Relaxed structures from a DFT study of interstitial N at the Si core of the Frank partial of vacancy type in SiC (P63mc)

They can include metastable forms and reference structures, such as a clean host or a free molecule. Learned potentials proposed many of the starting structures, and made any amorphous part.

The host after the guest has left (360 C and 360 Si atoms), relaxed in r2SCAN:
720
Lattice="15.9459 -19.0004 0.0069 16.0182 19.0004 0.1043 0 0 12.3107" pbc="T T T"
Si 21.268 -10.882 0.046
C 15.934 -9.077 0.032
Si 19.472 -8.437 0.046
C 14.191 -6.49 0.046
C 21.253 -8.994 0.053
Si 24.798 -8.032 0.072
C 19.474 -6.553 0.063
C 24.798 -6.158 0.073
Si 15.976 -5.931 0.059
Si 21.227 -5.873 0.065
Si 26.51 -5.241 0.08
C 16.021 -4.062 0.086
C 21.233 -4.015 0.075
C 10.705 -3.708 0.061
Si 17.784 -3.441 0.084
Si 12.544 -3.336 0.09
C 26.476 -3.288 0.084
C 17.855 -1.568 0.103
Si 16.119 -0.935 0.123
Si 21.294 -0.934 0.071
C 16.11 0.93 0.139
C 21.216 0.901 0.11
Si 19.499 1.546 0.117
C 8.989 2.867 0.115
C 14.29 3.412 0.141
C 19.487 3.418 0.11
Si 10.734 3.749 0.143
Si 21.251 3.974 0.099
Si 16.03 4.057 0.122
C 10.69 5.608 0.109
Si 7.123 5.75 0.066
C 21.279 5.839 0.095
C 16.01 5.931 0.105
Si 12.459 6.379 0.108
Si 17.773 6.568 0.096
C 7.13 7.657 0.066
C 12.469 8.258 0.093
C 17.77 8.462 0.084
Si 10.661 8.688 0.086
Si 15.994 9.077 0.086
C 10.663 10.572 0.073
C 12.685 -1.51 0.164
Si 10.976 -0.868 0.219
Si 14.379 1.551 0.174
C 11.039 0.92 0.276
Si 9.221 1.026 0.389
Si 6.361 0.23 1.227
C 7.997 -3.32 1.41
Si 4.462 -2.307 1.429
C 4.499 -0.357 1.358
C 16.797 -16.751 1.491
C 18.626 -14.199 1.528
C 13.232 -14.047 1.522
Si 15.04 -13.49 1.527
C 15.042 -11.576 1.549
C 9.732 -11.109 1.531
Si 13.286 -10.825 1.545
C 7.946 -8.391 1.51
Si 11.513 -8.149 1.544
C 6.165 -5.677 1.484
Si 7.97 -5.227 1.468
C 2.633 -2.903 1.462
Si 0.82 0.326 1.454
C 6.354 2.286 1.482
Si 2.679 2.881 1.482
Si 20.414 -13.516 1.551
C 20.405 -11.587 1.576
Si 18.611 -10.996 1.564
C 18.597 -9.1 1.58
C 13.265 -8.934 1.558
C 23.926 -8.742 1.605
Si 16.828 -8.459 1.576
Si 22.122 -8.297 1.595
C 16.837 -6.572 1.596
C 22.122 -6.425 1.605
C 11.516 -6.267 1.557
Si 18.602 -5.941 1.603
Si 13.335 -5.833 1.587
Si 23.872 -5.679 1.609
C 18.632 -4.07 1.621
C 13.391 -3.984 1.625
C 23.848 -3.84 1.613
Si 15.175 -3.419 1.63
Si 20.382 -3.416 1.62
Si 9.816 -3.011 1.604
C 29.12 -2.933 1.604
Si 25.473 -2.846 1.612
C 20.459 -1.556 1.633
Si 23.919 -1.044 1.618
Si 18.705 -0.941 1.645
C 30.924 -0.304 1.586
Si 27.574 0.587 1.606
C 23.914 0.777 1.616
Si 22.087 1.443 1.642
C 27.345 2.481 1.613
Si 29.221 3.033 1.611
Si 8.041 3.311 1.629
C 22.101 3.306 1.636
Si 23.88 3.774 1.623
Si 18.638 4.052 1.649
C 8.033 5.221 1.617
C 23.931 5.627 1.623
C 18.641 5.929 1.637
Si 25.751 5.99 1.627
Si 9.78 6.102 1.641
Si 15.127 6.537 1.642
Si 20.418 6.5 1.63
C 9.799 7.987 1.627
Si 7.984 8.379 1.607
C 15.123 8.425 1.628
C 20.419 8.385 1.62
Si 23.994 8.717 1.622
Si 13.33 8.945 1.628
Si 18.658 9.073 1.621
C 13.318 10.848 1.614
C 18.643 10.973 1.61
Si 11.509 11.31 1.61
Si 22.203 11.411 1.607
Si 16.861 11.63 1.61
C 11.493 13.232 1.604
C 16.844 13.554 1.598
Si 13.222 14.084 1.603
Si 18.642 14.17 1.588
Si 14.987 16.749 1.587
C 15.267 -1.555 1.665
Si 13.543 -0.914 1.699
C 13.56 0.928 1.727
C 18.662 0.924 1.658
Si 16.937 1.561 1.676
C 11.677 3.324 1.693
C 16.889 3.439 1.662
Si 13.409 3.992 1.677
C 13.372 5.844 1.65
C 9.947 -1.178 1.789
Si 11.824 1.509 1.789
C 8.762 -0.069 2.04
C 7.284 -0.562 2.612
Si 7.182 -2.512 2.905
Si 3.579 0.306 2.932
C 14.059 -16.688 3.042
Si 15.896 -16.09 3.038
Si 8.846 -7.852 3.048
C 8.831 -5.952 3.024
Si 5.314 -4.95 3.016
C 5.347 -3.005 2.978
C 1.733 -0.325 2.981
C 3.596 2.238 3.011
Si 5.413 2.91 3.031
C 15.922 -14.172 3.062
Si 17.722 -13.553 3.071
Si 12.383 -13.3 3.069
C 17.721 -11.638 3.097
C 12.386 -11.389 3.08
Si 15.945 -10.971 3.093
Si 21.268 -10.882 3.122
Si 10.638 -10.572 3.071
C 15.934 -9.077 3.108
C 21.253 -8.994 3.128
C 10.6 -8.681 3.076
Si 14.177 -8.367 3.102
Si 19.472 -8.437 3.124
Si 24.798 -8.032 3.144
C 19.474 -6.553 3.14
C 14.191 -6.49 3.123
C 24.799 -6.157 3.144
Si 15.976 -5.932 3.137
Si 21.227 -5.873 3.146
Si 10.658 -5.572 3.095
Si 26.511 -5.241 3.142
C 10.705 -3.708 3.139
C 26.477 -3.287 3.138
Si 28.171 -2.351 3.144
Si 30.038 0.368 3.143
C 5.389 4.872 3.083
Si 7.123 5.75 3.143
C 7.13 7.657 3.143
C 10.663 10.572 3.148
C 21.305 10.843 3.148
Si 19.54 11.582 3.146
C 14.151 13.495 3.142
C 19.53 13.504 3.13
Si 15.933 14.184 3.136
C 15.911 16.117 3.124
Si 17.738 16.749 3.106
C 16.021 -4.062 3.164
C 21.233 -4.016 3.16
Si 17.784 -3.441 3.165
Si 12.544 -3.336 3.168
Si 22.965 -3.34 3.175
C 17.856 -1.569 3.187
C 12.685 -1.511 3.242
C 23.066 -1.484 3.212
Si 16.12 -0.935 3.204
Si 21.296 -0.934 3.194
C 28.105 -0.273 3.155
C 16.11 0.93 3.223
C 21.228 0.901 3.186
Si 19.508 1.545 3.193
C 8.989 2.867 3.193
C 24.696 3.12 3.189
Si 26.529 3.314 3.185
C 14.29 3.412 3.219
C 19.489 3.417 3.185
Si 10.734 3.749 3.221
Si 21.254 3.97 3.177
Si 16.03 4.057 3.202
C 26.608 5.234 3.163
C 10.69 5.609 3.187
C 21.28 5.837 3.165
C 16.01 5.931 3.183
Si 23.077 6.321 3.164
Si 12.459 6.379 3.186
Si 17.773 6.568 3.175
C 23.079 8.198 3.16
C 12.469 8.258 3.17
C 17.77 8.462 3.162
Si 10.661 8.688 3.164
Si 21.323 8.95 3.158
Si 15.994 9.077 3.164
C 15.976 10.982 3.152
Si 14.177 11.553 3.151
Si 10.976 -0.868 3.297
Si 14.38 1.551 3.255
C 11.04 0.92 3.355
Si 24.308 1.343 3.394
Si 9.221 1.026 3.467
Si 6.361 0.23 4.305
C 4.499 -0.358 4.436
Si 7.97 -5.226 4.545
C 7.997 -3.32 4.487
C 2.632 -2.903 4.54
Si 4.462 -2.307 4.508
Si 0.813 0.326 4.535
C 16.795 -16.752 4.569
C 18.625 -14.2 4.606
C 13.242 -14.038 4.6
Si 15.039 -13.487 4.607
Si 20.413 -13.516 4.629
C 15.046 -11.571 4.627
C 9.736 -11.099 4.608
Si 18.611 -10.996 4.642
Si 13.289 -10.822 4.623
C 13.266 -8.932 4.635
C 7.946 -8.39 4.587
Si 11.513 -8.148 4.621
C 11.516 -6.266 4.634
C 6.165 -5.677 4.561
C 6.354 2.286 4.56
Si 2.677 2.88 4.56
C 20.405 -11.587 4.653
C 18.598 -9.099 4.657
C 23.927 -8.743 4.682
Si 16.828 -8.459 4.653
Si 22.118 -8.306 4.674
C 16.838 -6.571 4.673
C 22.115 -6.441 4.684
Si 18.604 -5.941 4.681
Si 13.335 -5.833 4.664
Si 23.864 -5.718 4.691
C 18.633 -4.07 4.701
C 13.391 -3.984 4.703
C 23.842 -3.907 4.697
Si 15.175 -3.419 4.708
Si 20.381 -3.412 4.704
Si 9.815 -3.011 4.681
Si 25.479 -2.965 4.693
C 29.117 -2.932 4.681
C 15.267 -1.555 4.745
C 20.453 -1.556 4.728
Si 24.196 -1.104 4.698
Si 18.708 -0.939 4.73
C 30.92 -0.307 4.672
C 25.297 0.431 4.685
Si 27.195 0.541 4.699
C 18.678 0.925 4.737
Si 22.18 1.506 4.697
C 27.381 2.519 4.695
Si 29.198 3.03 4.697
Si 8.041 3.311 4.707
C 16.893 3.439 4.74
C 22.094 3.365 4.719
Si 23.879 3.818 4.729
Si 18.643 4.05 4.728
C 8.033 5.221 4.694
C 23.936 5.66 4.711
C 13.372 5.844 4.728
C 18.643 5.928 4.714
Si 25.758 6.003 4.709
Si 9.78 6.101 4.718
Si 15.127 6.537 4.72
Si 20.42 6.496 4.708
C 9.8 7.986 4.704
Si 7.985 8.378 4.684
C 15.123 8.425 4.706
C 20.421 8.383 4.698
Si 23.995 8.719 4.7
Si 13.33 8.945 4.706
Si 18.658 9.072 4.699
C 13.318 10.848 4.692
C 18.644 10.973 4.687
Si 11.508 11.309 4.685
Si 22.203 11.412 4.685
Si 16.861 11.63 4.688
C 11.491 13.233 4.675
C 16.844 13.555 4.676
Si 13.219 14.088 4.68
Si 18.642 14.171 4.666
Si 14.982 16.749 4.665
Si 13.543 -0.915 4.778
C 13.561 0.927 4.806
Si 16.948 1.561 4.755
C 11.677 3.324 4.771
Si 13.409 3.992 4.755
C 9.946 -1.178 4.866
Si 11.824 1.509 4.867
C 8.762 -0.069 5.118
C 7.283 -0.562 5.69
Si 7.182 -2.512 5.982
Si 3.576 0.306 6.011
C 14.056 -16.691 6.119
Si 15.885 -16.096 6.116
C 15.922 -14.172 6.139
Si 17.721 -13.555 6.149
Si 12.391 -13.292 6.145
Si 10.641 -10.569 6.15
Si 8.847 -7.85 6.125
C 8.831 -5.951 6.102
Si 5.314 -4.95 6.093
C 5.347 -3.005 6.055
C 1.73 -0.325 6.059
C 3.594 2.237 6.089
Si 5.411 2.909 6.109
C 17.721 -11.638 6.175
C 12.391 -11.381 6.159
Si 15.947 -10.969 6.17
Si 21.268 -10.885 6.201
C 15.935 -9.075 6.187
C 21.252 -8.998 6.207
C 10.601 -8.678 6.155
Si 14.177 -8.366 6.18
Si 19.473 -8.436 6.202
Si 24.801 -8.04 6.226
C 14.191 -6.49 6.201
C 19.477 -6.55 6.218
C 24.802 -6.172 6.227
Si 15.977 -5.931 6.215
Si 21.232 -5.868 6.223
Si 10.658 -5.572 6.173
Si 26.518 -5.256 6.228
C 16.022 -4.062 6.242
C 21.246 -4.005 6.235
C 10.705 -3.708 6.217
Si 17.785 -3.439 6.243
Si 12.544 -3.336 6.246
Si 22.985 -3.32 6.233
C 26.49 -3.324 6.226
Si 28.162 -2.329 6.221
C 23.146 -1.43 6.239
Si 21.345 -0.91 6.249
C 28.098 -0.268 6.211
Si 29.977 0.357 6.212
C 24.727 3.099 6.236
Si 26.552 3.331 6.24
C 5.388 4.872 6.16
C 26.616 5.255 6.243
Si 7.122 5.749 6.221
C 21.28 5.843 6.25
Si 23.076 6.332 6.246
C 7.13 7.656 6.22
C 23.078 8.206 6.24
C 12.47 8.257 6.248
C 17.77 8.462 6.239
Si 10.663 8.686 6.241
Si 21.322 8.952 6.236
Si 15.994 9.077 6.241
C 10.666 10.568 6.226
C 21.304 10.845 6.225
C 15.975 10.982 6.229
Si 14.176 11.554 6.229
Si 19.54 11.583 6.224
C 14.148 13.496 6.22
C 19.529 13.505 6.208
Si 15.931 14.186 6.214
C 15.908 16.117 6.203
Si 17.734 16.749 6.183
C 17.855 -1.568 6.267
C 12.683 -1.511 6.319
Si 16.121 -0.935 6.283
C 16.117 0.929 6.3
C 21.275 0.913 6.257
Si 24.482 1.252 6.288
Si 19.543 1.541 6.269
Si 14.384 1.551 6.332
C 8.989 2.867 6.271
C 14.291 3.411 6.296
C 19.493 3.416 6.265
Si 10.734 3.749 6.299
Si 21.255 3.973 6.262
Si 16.031 4.056 6.279
C 10.69 5.608 6.264
C 16.011 5.931 6.26
Si 12.46 6.378 6.264
Si 17.773 6.567 6.252
Si 10.975 -0.868 6.375
C 11.038 0.92 6.432
Si 9.22 1.026 6.545
Si 6.36 0.23 7.382
C 4.498 -0.358 7.513
C 16.793 -16.753 7.647
C 6.164 -5.676 7.639
Si 7.969 -5.226 7.623
C 7.997 -3.32 7.565
C 2.631 -2.903 7.617
Si 4.461 -2.307 7.585
Si 0.799 0.324 7.61
C 6.353 2.286 7.638
Si 2.673 2.879 7.637
C 18.624 -14.2 7.684
C 13.246 -14.033 7.678
Si 15.041 -13.485 7.683
Si 20.413 -13.517 7.707
C 15.048 -11.569 7.705
C 20.405 -11.589 7.731
C 9.736 -11.096 7.686
Si 18.611 -10.996 7.72
Si 13.291 -10.82 7.7
C 18.598 -9.098 7.735
C 13.266 -8.93 7.714
Si 16.829 -8.457 7.731
C 7.946 -8.386 7.665
Si 11.513 -8.147 7.699
C 11.516 -6.266 7.713
Si 13.335 -5.833 7.742
C 30.908 -0.306 7.743
Si 18.641 14.171 7.744
Si 14.976 16.755 7.742
C 23.926 -8.748 7.761
Si 22.119 -8.307 7.751
C 16.84 -6.569 7.751
C 22.117 -6.441 7.76
Si 18.606 -5.938 7.758
Si 23.865 -5.712 7.764
C 18.639 -4.066 7.776
C 13.391 -3.984 7.78
C 23.842 -3.894 7.768
Si 15.174 -3.419 7.785
Si 20.39 -3.404 7.775
Si 9.815 -3.011 7.759
Si 25.486 -2.962 7.767
C 29.114 -2.931 7.76
C 15.263 -1.555 7.82
C 20.482 -1.546 7.788
Si 24.225 -1.078 7.769
Si 18.725 -0.938 7.8
C 25.358 0.439 7.757
Si 27.225 0.53 7.759
C 18.695 0.925 7.813
Si 22.257 1.473 7.804
Si 16.959 1.561 7.83
C 27.389 2.529 7.769
Si 29.2 3.033 7.766
Si 8.041 3.311 7.785
C 11.677 3.324 7.848
C 22.112 3.341 7.792
C 16.893 3.438 7.817
Si 23.892 3.795 7.776
Si 13.409 3.992 7.832
Si 18.642 4.049 7.803
C 8.033 5.221 7.772
C 23.942 5.648 7.778
C 13.372 5.844 7.805
C 18.642 5.928 7.791
Si 25.76 6.006 7.782
Si 9.78 6.101 7.796
Si 15.127 6.537 7.798
Si 20.417 6.503 7.784
C 9.801 7.985 7.782
Si 7.985 8.376 7.762
C 15.124 8.424 7.783
C 20.418 8.388 7.775
Si 23.996 8.725 7.777
Si 13.331 8.944 7.784
Si 18.657 9.074 7.776
C 13.32 10.845 7.77
C 18.642 10.974 7.765
Si 11.511 11.304 7.765
Si 22.203 11.413 7.763
Si 16.86 11.631 7.765
C 11.496 13.222 7.76
C 16.843 13.555 7.754
Si 13.217 14.091 7.758
C 9.945 -1.178 7.944
Si 13.541 -0.915 7.854
C 13.56 0.927 7.882
Si 11.824 1.509 7.944
C 8.761 -0.069 8.195
C 7.283 -0.562 8.767
C 5.347 -3.005 9.133
Si 7.182 -2.512 9.06
C 1.729 -0.325 9.134
Si 3.576 0.305 9.087
C 14.055 -16.691 9.197
Si 15.885 -16.096 9.191
C 15.922 -14.172 9.218
Si 17.721 -13.555 9.226
Si 12.39 -13.293 9.218
C 12.391 -11.382 9.235
Si 15.946 -10.969 9.248
Si 10.641 -10.569 9.227
C 10.601 -8.678 9.233
Si 8.847 -7.85 9.204
C 8.831 -5.951 9.18
Si 5.314 -4.95 9.171
Si 24.488 1.251 9.216
C 3.594 2.237 9.166
Si 5.411 2.909 9.187
C 5.388 4.872 9.238
C 17.721 -11.638 9.253
Si 21.268 -10.885 9.278
C 15.935 -9.075 9.265
C 21.252 -8.998 9.284
Si 14.177 -8.366 9.259
Si 19.473 -8.436 9.279
Si 24.8 -8.04 9.301
C 14.191 -6.49 9.279
C 19.477 -6.55 9.295
C 24.802 -6.172 9.301
Si 15.977 -5.931 9.292
Si 21.232 -5.868 9.299
Si 10.658 -5.572 9.251
Si 26.518 -5.256 9.305
C 16.022 -4.062 9.318
C 21.246 -4.005 9.31
C 10.705 -3.708 9.294
Si 17.784 -3.439 9.317
Si 12.544 -3.336 9.323
Si 22.985 -3.32 9.305
C 26.49 -3.325 9.306
Si 28.161 -2.329 9.299
C 17.854 -1.568 9.332
C 23.146 -1.429 9.305
Si 21.346 -0.91 9.327
C 28.093 -0.268 9.303
Si 29.976 0.357 9.285
C 8.989 2.867 9.348
C 24.722 3.097 9.312
Si 26.551 3.329 9.304
C 19.492 3.417 9.34
Si 21.253 3.975 9.321
C 26.614 5.253 9.318
C 10.69 5.608 9.342
Si 7.122 5.749 9.299
C 21.279 5.844 9.319
C 16.011 5.931 9.338
Si 23.076 6.331 9.311
Si 12.46 6.378 9.341
Si 17.773 6.568 9.329
C 7.13 7.656 9.299
C 23.078 8.206 9.313
C 12.47 8.257 9.326
C 17.77 8.462 9.318
Si 10.663 8.686 9.32
Si 21.322 8.952 9.312
Si 15.994 9.077 9.319
C 10.666 10.568 9.306
C 21.304 10.844 9.303
C 15.975 10.982 9.307
Si 14.176 11.554 9.306
Si 19.54 11.583 9.301
C 14.148 13.496 9.298
C 19.529 13.505 9.285
Si 15.931 14.186 9.291
C 15.908 16.117 9.279
Si 17.734 16.749 9.26
C 12.683 -1.511 9.397
Si 16.12 -0.935 9.354
C 16.116 0.93 9.371
C 21.276 0.914 9.351
Si 19.542 1.542 9.351
Si 14.383 1.551 9.406
C 14.291 3.412 9.374
Si 10.734 3.749 9.376
Si 16.031 4.056 9.355
Si 10.975 -0.868 9.452
C 11.039 0.92 9.509
Si 9.22 1.026 9.622
Si 6.361 0.23 10.459
C 7.997 -3.32 10.643
C 4.499 -0.358 10.59
C 16.795 -16.752 10.724
C 7.946 -8.39 10.743
C 6.165 -5.677 10.717
Si 7.97 -5.226 10.701
C 2.632 -2.903 10.694
Si 4.462 -2.307 10.662
Si 0.813 0.326 10.685
C 6.354 2.286 10.715
Si 2.677 2.88 10.714
C 18.625 -14.2 10.761
C 13.241 -14.039 10.755
Si 15.039 -13.487 10.759
Si 20.413 -13.516 10.785
C 15.046 -11.571 10.782
C 20.405 -11.587 10.81
C 9.736 -11.1 10.764
Si 18.611 -10.996 10.797
Si 13.289 -10.823 10.778
C 18.598 -9.099 10.813
C 13.265 -8.932 10.792
C 23.926 -8.743 10.84
Si 16.828 -8.459 10.809
Si 22.118 -8.306 10.828
Si 11.513 -8.148 10.778
C 16.838 -6.571 10.829
C 22.115 -6.441 10.837
C 11.516 -6.267 10.791
Si 18.603 -5.941 10.835
Si 13.335 -5.833 10.82
Si 23.864 -5.717 10.837
C 23.841 -3.906 10.839
Si 20.38 -3.412 10.847
Si 9.815 -3.011 10.837
Si 25.479 -2.966 10.842
C 29.116 -2.932 10.838
C 20.452 -1.556 10.847
Si 24.194 -1.107 10.843
C 30.919 -0.307 10.813
C 25.282 0.436 10.837
Si 27.188 0.542 10.821
C 27.378 2.518 10.843
Si 29.197 3.03 10.836
Si 23.875 3.816 10.828
C 8.033 5.221 10.85
C 23.935 5.658 10.845
Si 7.985 8.378 10.84
C 13.318 10.848 10.848
C 18.643 10.973 10.843
Si 11.508 11.309 10.846
Si 22.203 11.412 10.841
Si 16.861 11.63 10.843
C 11.491 13.233 10.845
C 16.844 13.555 10.831
Si 13.219 14.088 10.836
Si 18.642 14.171 10.821
Si 14.982 16.75 10.819
C 18.633 -4.07 10.852
C 13.391 -3.984 10.858
Si 15.175 -3.419 10.862
C 15.267 -1.555 10.896
Si 13.542 -0.914 10.931
Si 18.706 -0.939 10.868
C 18.674 0.925 10.887
Si 22.152 1.514 10.917
Si 16.945 1.561 10.905
Si 8.041 3.311 10.862
C 11.677 3.324 10.926
C 16.892 3.439 10.894
C 22.088 3.369 10.865
Si 13.409 3.992 10.91
Si 18.642 4.051 10.879
C 13.372 5.844 10.883
C 18.642 5.928 10.869
Si 25.757 6.001 10.855
Si 9.78 6.101 10.874
Si 15.127 6.537 10.875
Si 20.42 6.497 10.861
C 9.8 7.986 10.86
C 15.123 8.425 10.861
C 20.421 8.384 10.853
Si 23.995 8.719 10.854
Si 13.33 8.945 10.861
Si 18.658 9.072 10.854
C 9.946 -1.178 11.022
C 13.56 0.927 10.958
Si 11.824 1.509 11.021
C 8.762 -0.069 11.273
C 7.283 -0.562 11.845
Si 7.182 -2.512 12.138
Si 24.293 1.342 12.143
Si 5.314 -4.95 12.249
C 5.347 -3.005 12.21
C 1.734 -0.325 12.211
Si 3.579 0.306 12.164
C 3.596 2.238 12.244
C 14.058 -16.688 12.272
Si 15.896 -16.09 12.268
C 15.922 -14.172 12.295
Si 17.722 -13.553 12.304
Si 12.382 -13.301 12.293
C 17.72 -11.638 12.33
C 12.386 -11.39 12.313
Si 15.945 -10.971 12.325
Si 10.637 -10.573 12.306
C 10.6 -8.681 12.311
Si 14.177 -8.368 12.336
Si 8.846 -7.852 12.281
C 8.831 -5.952 12.258
Si 10.658 -5.572 12.329
C 23.064 -1.482 12.335
Si 5.413 2.91 12.264
C 5.389 4.872 12.316
Si 17.738 16.748 12.338
Si 22.964 -3.339 12.365
Si 28.17 -2.351 12.377
C 28.1 -0.271 12.36
Si 30.036 0.369 12.352
C 24.693 3.116 12.362
Si 26.527 3.312 12.36
C 26.607 5.232 12.398
Si 23.076 6.321 12.394
C 23.079 8.198 12.394
Si 21.323 8.95 12.391
C 21.305 10.842 12.381
C 15.976 10.982 12.385
Si 14.177 11.553 12.384
Si 19.54 11.582 12.379
C 14.15 13.495 12.375
C 19.53 13.504 12.363
Si 15.933 14.184 12.369
C 15.911 16.117 12.357
